Computed values

[DFT-PBE] ordered Zn0.75Hg0.25Te (space group No. 160): E_form = -0.37 eV/atom
[DFT (LDA)] As2SbTe2S (space group No. 164): E_form = 0.07 eV/atom
[LAK] Mo2IrCu (space group Pmm2) (remark: doubtful: it includes the strain energy of another functional's geometry): E_form = -0.03 eV/atom
[PBE+SOC] Si2CGe (space group No. 160) (remark: doubtful: it includes the strain energy of another functional's geometry): E_form = 0.37 eV/atom
[PET-OMat-S (machine-learned potential)] V4HCl (space group P-1): E_form = 0.03 eV/atom
[rSCAN] TaNbSe5 (space group No. 10) (remark: doubtful: it includes the strain energy of another functional's geometry): E_form = -0.49 eV/atom
[DFT-PBEsol] HfNbO4 (space group No. 115): E_form = -2.97 eV/atom
[SevenNet-0 (machine-learned potential)] YGaO3 (space group No. 140): E_form = -2.63 eV/atom
[PBE+U] RbMnSn3O8 (space group No. 8): E_form = -2.06 eV/atom
[DFT-PBE] SnWS5 (space group No. 5) (remark: doubtful: it includes the strain energy of another functional's geometry): E_form = -0.22 eV/atom
[DFT-PBE] B2NSb (space group No. 160) (remark: doubtful: it includes the strain energy of another functional's geometry): E_form = 0.79 eV/atom
[DFT-PBEsol] ordered PbS0.25Se0.25Te0.5 (space group No. 12): E_form = -0.45 eV/atom
[PET-OMat-S (machine-learned potential)] TiTaRuCo (space group No. 99): E_form = -0.40 eV/atom
[PET-OMat-S (machine-learned potential)] NbTi3Si4 (space group No. 47): E_form = -0.48 eV/atom
[PET-OMAD-S (machine-learned potential)] ordered Sn0.125Ge0.875 (space group No. 156): E_form = 0.03 eV/atom
[PET-OMat-S (machine-learned potential)] NbReS2Se2 (space group No. 187) (remark: doubtful: it includes the strain energy of another functional's geometry): E_form = -0.58 eV/atom
[r²SCAN+D3(BJ)] ordered Hg0.5Zn0.5S0.875Se0.125 (space group No. 156): E_form = -0.59 eV/atom
[DFT (LDA)] ordered CdSe0.5Te0.5 (space group No. 156): E_form = -0.43 eV/atom
[revPBE] ordered Hg0.5Zn0.5S0.5Te0.5 (space group No. 156): E_form = -0.38 eV/atom
[DFT (LDA)] ordered AlTe0.25Se0.5S0.25 (space group No. 156): E_form = -0.65 eV/atom
[DFT-r2SCAN] Bi4O3S3 (space group No. 10): E_form = -0.59 eV/atom
[SevenNet-l3i5 (machine-learned potential)] Ru4Rh2CoCuAl8 (space group No. 65): E_form = -0.77 eV/atom
[rSCAN] TaSiC2 (space group P63mc) (remark: doubtful: it includes the strain energy of another functional's geometry): E_form = 0.00 eV/atom
[PET-OMat-S (machine-learned potential)] ordered MgS0.6Se0.2Te0.2 (space group No. 160): E_form = -1.24 eV/atom
[DFT (LDA)] ZnReN2 (space group No. 194) (remark: doubtful: it includes the strain energy of another functional's geometry): E_form = -0.13 eV/atom
[DFT (LDA)] VSnSe4 (space group P-3m1) (remark: doubtful: it includes the strain energy of another functional's geometry): E_form = -0.42 eV/atom
[DFT-PBEsol] Pb2Si3C5 (space group No. 8) (remark: doubtful: it includes the strain energy of another functional's geometry): E_form = 0.55 eV/atom
[PBE+U] Eu4ZrZn15 (space group No. 166): E_form = -0.10 eV/atom
[MACE-MPA-0 (machine-learned potential)] CuCdZn2O4 (space group No. 6): E_form = -1.16 eV/atom
[DFT-PBE] IrPd3Si4 (space group No. 6): E_form = -0.58 eV/atom
[DFT-PBE] PtSn4-type IrSn4 (remark: doubtful: it includes the strain energy of another functional's geometry): E_form = -0.16 eV/atom
[r²SCAN+D3(BJ)-ATM] ordered InSe0.5S0.5 (space group No. 156), ordered P3m1 structure with 33% unlike-atom pairs: E_form = -0.70 eV/atom